a dangling bond on a Ga atom back-bonded to two As and one O, near the interface between Al2O3 and GaAs(001) terminated by Ga (0.7 Å into the GaAs from interface 1, the upper cation-terminated (001) face of GaAs against Al2O3, Fermi level at the VBM of GaAs, against H2 molecules) was studied in HISS (remark: one site in one model; not checked against measurements), where its formation energy from the H-passivated site (charge +1) equals -0.43 eV, its formation energy from the H-passivated site (charge 0) equals 0.97 eV and its formation energy from the H-passivated site (charge -1) equals 2.23 eV.
an As dangling bond (backed by one Al, one Ga and one In) near the interface of Al2O3 on As-terminated In0.5Ga0.5As(001) (1.1 Å into the In0.5Ga0.5As from interface 1, the upper As-terminated (001) face of In0.5Ga0.5As against Al2O3, Fermi level at the VBM of In0.5Ga0.5As, against H2 molecules) was studied in HISS (remark: one site in one model; not checked against measurements), where its formation energy from the H-passivated site (charge +1) equals -0.07 eV, its formation energy from the H-passivated site (charge 0) equals 0.61 eV and its formation energy from the H-passivated site (charge -1) equals 1.38 eV.
an N dangling bond (backed by two Si) near the interface of SiO2 on Si3N4 (model 2) (5.1 Å into the amorphous Si3N4 from interface 1, Fermi level at the VBM of amorphous Si3N4, against H2 molecules) was studied in HISS (remark: one site in one model; not checked against measurements), where its formation energy from the H-passivated site (charge +1) equals 2.11 eV, its formation energy from the H-passivated site (charge 0) equals 2.74 eV and its formation energy from the H-passivated site (charge -1) equals 4.38 eV.
a threefold-coordinated Si atom with one dangling bond and three O neighbours, near the interface between SiO2 and Si(110) (4.3 Å into the a-SiO2 layer from interface 2, E_F at E_V(Si), reference: H2 molecules) was studied in HISS (remark: one site in one model; not checked against measurements), where its formation energy from the H-passivated site (charge +1) equals 0.98 eV, its formation energy from the H-passivated site (charge 0) equals 2.06 eV and its formation energy from the H-passivated site (charge -1) equals 4.46 eV.
a Si DB backed by three N atoms near the interface of Si3N4 with the polar faces of Al0.25Ga0.75N (1.0 Å into the amorphous Si3N4 from interface 2, the N face, (000-1), of Al0.25Ga0.75N against Si3N4, Fermi level at the VBM of Al0.25Ga0.75N, against H2 molecules) was studied in r2SCAN (remark: one site in one model; not checked against measurements), where its formation energy from the H-passivated site (charge +1) equals -0.92 eV, its formation energy from the H-passivated site (charge 0) equals 1.62 eV and its formation energy from the H-passivated site (charge -1) equals 4.55 eV.
Within r2SCAN+rVV10, a dangling bond on an O atom bonded to two Al, near the interface between amorphous Al2O3 and 1L MoS2 (1.7 Å into the amorphous Al2O3 from interface 1, Fermi level at the VBM of monolayer MoS2, against H2 molecules) (remark: one site in one model; not checked against measurements) is found to have a formation energy from the H-passivated site (charge -1) of 2.97 eV.
Within HSE06, a Si dangling bond with three Si back-bonds near the SiO2/Si0.75Ge0.25(001) interface, the Si0.75Ge0.25 strained to Si (0.8 Å into the Si0.75Ge0.25 from interface 2, Fermi level at the VBM of Si0.75Ge0.25, against H2 molecules) (remark: one site in one model; not checked against measurements) is found to have a formation energy from the H-passivated site (charge +1) of 1.40 eV, a formation energy from the H-passivated site (charge 0) of 1.09 eV and a formation energy from the H-passivated site (charge -1) of 1.77 eV.
Within HSE06, a Si dangling bond (backed by three Si) near the interface of Hf0.5Zr0.5O2/SiO2 on Si(001) (0.6 Å into the Si from interface 1, the upper (001) face of Si against SiO2, Fermi level at the VBM of Si, against H2 molecules) (remark: one site in one model; not checked against measurements) is found to have a formation energy from the H-passivated site (charge +1) of 1.19 eV, a formation energy from the H-passivated site (charge 0) of 1.18 eV and a formation energy from the H-passivated site (charge -1) of 2.00 eV.
Within r2SCAN, Si dangling bond back-bonded to two N and one O near the Si2N2O/Si(001) interface (3.4 Å into the a-Si2N2O layer from interface 2, E_F at E_V(Si), reference: H2 molecules) (remark: one site in one model; not checked against measurements) is found to have a formation energy from the H-passivated site (charge +1) of 0.00 eV, a formation energy from the H-passivated site (charge 0) of 1.35 eV and a formation energy from the H-passivated site (charge -1) of 2.54 eV.
Within HISS, a Si dangling bond (backed by three Si) near the interface of HfO2/SiO2 on Si(001) (0.7 Å into the Si from interface 4, the lower (001) face of Si against SiO2, Fermi level at the VBM of Si, against H2 molecules) (remark: one site in one model; not checked against measurements) is found to have a formation energy from the H-passivated site (charge +1) of 1.11 eV, a formation energy from the H-passivated site (charge 0) of 1.11 eV and a formation energy from the H-passivated site (charge -1) of 2.22 eV.
a Si dangling bond (backed by three C) near the interface of Al2O3 on 4H-SiC(0001) (0.9 Å into the 4H-SiC from interface 1, the Si face, (0001), of 4H-SiC against Al2O3, Fermi level at the VBM of 4H-SiC, against H2 molecules) was studied in r2SCAN (remark: one site in one model; not checked against measurements), where its formation energy from the H-passivated site (charge +1) equals 0.47 eV, its formation energy from the H-passivated site (charge 0) equals 1.59 eV and its formation energy from the H-passivated site (charge -1) equals 3.73 eV.
a •N≡Ga3 center near the Si3N4 interface with polar GaN surfaces (depth 1.0 Å in GaN from interface 2, Si3N4/GaN(000-1), N face, E_F = E_VBM of GaN, chemical potential set by molecular H2) was studied in HSE06 (remark: one site in one model; not checked against measurements), where its formation energy from the H-passivated site (charge 0) equals 2.59 eV and its formation energy from the H-passivated site (charge -1) equals 3.91 eV.